GGA-PBEsol run on orthorhombic Cs2Rb2NaLi3S4 [Fmm2, #42] (remark: without LO-TO splitting) finished: highest Γ-point phonon frequency = 357 cm^-1